Computed values

r2SCAN with the coupling to phonons predicts that ThGeS in I4/mmm has a Sommerfeld constant γ from r2SCAN of 3.25 mJ/(mol K²).
r2SCAN with the coupling to phonons gives NbSi in Cmcm a Sommerfeld constant γ from r2SCAN of 4.49 mJ/(mol K²).
r2SCAN with the coupling to phonons predicts that LiSc₂O₃ in Immm has a Sommerfeld constant γ from r2SCAN of 5.15 mJ/(mol K²).
r2SCAN with the coupling to phonons predicts that Pm₃CO₂ in C2/c has a Sommerfeld constant γ from r2SCAN of 3.99 mJ/(mol K²).